| Crystal | Symmetry | Case | Theory | Remark | Result |
|---|---|---|---|---|---|
| α-As₂Te₃ | #12 | Mo-on-As substitution (MoAs), Wyckoff position 4i, 6-fold coordinated by Te, average bond length 2.87 Å | HSE06 | this charge state isn't settled | Mo–Te nearest-neighbour bond length for charge +2 2.71 Å; Mo dopant offset from the lattice site at q = +2 0.14 Å; Mo–Te nearest-neighbour bond length for charge 0 2.76 Å; Mo dopant offset from the lattice site at q = 0 0.19 Å |
| Al(CH₃CH(CH₂)CH₃)F₂* on Al/Ir-terminated IrAl(110) | - | - | optB88-vdW//rev-vdW-DF2 | the same calculation in rev-vdW-DF2 missed its lab check | chemisorption or physisorption energy (negative if bound) -2.35 eV; formation energy w.r.t. Al(s) + CH₄(g) + HF(g) + H₂(g) -2.77 eV |
| non-crystalline In-Zn oxide of metal composition In:Zn = 1:1 | - | O atom (bonded to 1 In and 2 Zn at 1.87 to 2.00 Å), pristine, quenched model 1 | LAK on r2SCAN geometries | such values missed their lab check; a learned potential made the glass | ¹⁷O quadrupole coupling C_Q (eQV_zz/h) 3.91 MHz |
| α-GaN | - | Ir interstitial (Irᵢ), net magnetization 1 μB (q = +2), 0 μB (q = +1) | r2SCAN + one-dimensional multiphonon theory with HSE06 coupling | one charge is never the lowest (negative U); other routes probably dominate; such values missed their lab check badly, and real capture can be far faster | σ_n(T = 300 K) for direct multiphonon capture of an electron at a defect of charge +2 4.2e-21 cm² |
| zircon (ZrSiO₄) | - | C diffusing interstitially, path: the lowest for long-range travel along one line, charge +4 | r²SCAN | a rival form or path lies close; not checked against measurements | activation energy for migration under hydrostatic strain, volume change -1.5% 2.175 eV; activation energy for migration under hydrostatic strain, volume change +1.5% 2.136 eV; activation energy for migration under -2% biaxial strain in the (001) plane 2.169 eV; activation energy for migration under +2% biaxial strain in the (001) plane 2.143 eV; E_m under [100] uniaxial stress at -1% strain (most favourable orientation) 2.091 eV; E_m under [100] uniaxial stress at +1% strain (most favourable orientation) 2.079 eV |
| amorphous In-Ga-Zn oxide (In:Ga:Zn = 1:1:4) | - | O atom (bonded to 3 In and 1 Zn; 3.46 Å from the defect) at interstitial H (charge -1; as H on metal; nearest metals Zn at 1.6 Å, Zn at 1.8 Å, In at 2.9 Å, Zn at 3.0 Å and In at 3.3 Å) | r²SCAN | not checked against measurements; a learned potential made the glass; usually not the lowest form at this charge; without the cell's charged background, about 0.2 eV higher per unit of positive charge; with the core hole its sign may differ | initial-state contribution to the O 1s binding energy shift from the average over O atoms in the defect-free film 0.06 eV; O 1s binding energy shift in the initial-state approximation, relative to the same atom without the defect 0.04 eV |
| α-Al₂O₃ | - | Cl interstitial (Clᵢ) | r2SCAN with HSE06 band edges | a lower state may be missing; the guest may have taken a host atom's site; an unsure finite-size correction; the host's gap may be too narrow; the carriers probably lie mostly on the host's atoms | E(3+/+) - E_VBM 2.00 eV; E_CBM - E(3+/+) 6.11 eV |
| amorphous HfO2 with 6.7 OH per nm² | - | reaction [C5H7O2]* + Hf(NEtMe)4 → NEtMe* + [C5H7O2]Hf(NEtMe)3* (Hf(NEtMe)4 = tetrakis(ethylmethylamido)hafnium) at a full inhibitor layer of acetylacetone (enol) (bound by Hacac + OH* → C5H7O2* + H2O; 3.3 per nm²), less one molecule per cell,, 1.19 nm² cell | optB88-vdW//r2SCAN+rVV10 | not checked against measurements; one patch of a glass that a learned potential made; other bonds change too | energy of the adsorbed products relative to the separated reactants -0.31 eV |
| wz-GaN:Mg,Ti with 4.17% Mg and 4.17% Ti as percentages of all cation sites | - | single-domain, fully relaxed Ga₄₄Mg₂Ti₂N₄₈ supercell, one special quasi-random structure | r²SCAN | not checked against measurements | piezoelectric stress coefficient e33 0.79 C/m2; piezoelectric stress coefficient e31 -0.39 C/m2; piezoelectric stress coefficient e15 -0.26 C/m2; e31,f -0.60 C/m2 |
| SiHF(GeH₃)₂ + H₂O reaction yielding SiHF(OH)(GeH₃) + GeH₄ in water | - | purely implicit solvation in pure water, undissociated molecules at 1 M | ωB97M-V/C-PCM//B3LYP-D4 | checked against only a few measurements | Δ_rG(25 °C) -101.8 kJ/mol |
| Cu₂Cd Laves phase | #194 | - | RPBE | not checked against measurements | squared Drude plasma frequency (ħω_p)² along a 49.5 eV²; square of the intraband plasma energy along the c axis 42.4 eV² |
| non-crystalline In-Zn oxide of metal composition In:Zn = 1:5 | - | H atom (neighbours Zn at 1.71 Å (which has 3 O), Zn at 1.72 Å (4 O); nearest O at 2.35 and 2.70 Å) at an O vacancy holding two H (charge +1; as two H on metals; the missing O was bonded to 4 Zn; nearest metals Zn at 1.8 Å, Zn at 1.9 Å, Zn at 2.3 Å, Zn at 2.4 Å and Zn at 3.1 Å) | LAK on r2SCAN geometries | a learned potential made the glass; the structure isn't a minimum in HSE06; this form is never the stable one in HSE06 | A_iso(¹H) 447 MHz; smallest-magnitude principal value of the ¹H hyperfine tensor 446 MHz; second-strongest principal hyperfine coupling to the hydrogen-1 nucleus 447 MHz; ¹H HFCC (largest-magnitude principal component) 450 MHz |
| ytterbium-doped tetragonal HfO₂ (space group P42/nmc) with Yb on 18.8% of its cation sites and compensating vacancies on 4.69% of its O sites | - | zero external stress, random alloy modelled by one Hf₂₆Yb₆O₆₁ SQS | PBEsol | the same calculation in r2SCAN+rVV10 missed its lab check; the tetragonal cell is distorted, and is tetragonal only on average; nearer to cubic than to tetragonal | one third of the trace of the static dielectric tensor at fixed strain 28.6; minimum principal value of the static relative permittivity tensor at fixed strain 25.4; median principal value of the static relative permittivity tensor, constant strain 28.6; maximum principal static dielectric constant, strain-clamped 31.7 |
| heavily doped InGaZnO₄ (R3m) in which 3.1×10²¹ tin atoms per cm³ replace 25% of the indium atoms | - | host crystal with unmixed Ga and Zn layers at its undoped r2SCAN lattice constants, regularly spaced neutral dopants, without spin-orbit effects | HSE06 on r2SCAN geometries | this method missed its lab check; the Fermi level is uncertain | Fermi level with the valence band maximum set to zero 4.546 eV; doping-induced increase in optical bandgap 1.557 eV |
| B2 RuAl | - | Si-on-Al substitution (SiAl) | RPBE | not checked against measurements | isotropic elastic dipole (positive for lattice expansion) -3.0 eV |
| monoclinic (P21/c) Hf0.5Zr0.5O2 with La on 3.12% of the cation sites, Y on 3.12% of the cation sites and compensating vacancies on 1.56% of the O sites | - | stress-free, one quasi-random Hf15Zr15LaYO63 cell | r²SCAN | not checked against measurements | short lattice constant of the pseudocubic cell 5.155 Å; length of the middle pseudocubic axis 5.227 Å; longest pseudocubic lattice constant 5.332 Å |